Simulation summary

1. amorphous HfO2 surface bearing 6.7 OH groups per nm², inhibitor layer of pivalic acid (bound by tBuCOOH + OH* → C5H9O2* + H2O), 1.19 nm² cell, 0.8 molecules per nm²: r²SCAN+rVV10 (remark: one patch of a glass that a learned potential made) ⟨d(C–Hf)⟩ for bonds to the surface 2.63 Å, ⟨d(O–Hf)⟩ for bonds to the surface 2.26 Å, average Bader charge on each molecule's largest adsorbed fragment -0.74 e, change in surface dipole moment per simulation cell from the uninhibited surface (positive when its positive end faces outward) 0.32 e Å
2. self-trapped holes (a peroxide at charge +2) in amorphous In-Ga-Zn oxide (In:Ga:Zn = 1:1:2), on atoms within a few Å of an O site at the top of the valence band, originally bonded to Zn at 1.93 Å, In at 2.13 Å, Zn at 2.15 Å, In at 2.45 Å, Fermi level at the conduction band minimum, against the perfect film: HISS (remark: a learned potential made the glass; not checked against measurements, and a related check on crystals missed; one site in one model; includes a lasting rearrangement of the glass) formation energy in charge state +2 4.96 eV